SOGGA gives a neutral Ga monovacancy (6-fold site) in ZnGa₅O₈ in I4̄m2, No. 119 (cell size N_atoms = 28) a density of states within about 0.4 eV of the Fermi level of 0.335 states/eV per atom. HSE06 hybrid DFT gives a thin (110)-oriented layer of ZrPd₂In (around 9 angstroms thick, outermost indium swapped out for magnesium) a theoretical band gap of 0.00 eV. DFT-LDA predicts that a neutral N self-interstitial in Li₃H₃N₂ in Pm, No. 6 (32-atom simulation cell, with respect to the elemental phases) (remark: doubtful: it includes the strain energy of another functional's geometry) has a formation energy of 1.42 eV. r2SCAN+SOC predicts that neutral B in an interstitial position in Hf₂ZrAgN in P4/mmm, No. 123 (cell size N_atoms = 30) has a density of states within about 0.4 eV of the Fermi level of 0.446 states/eV per atom.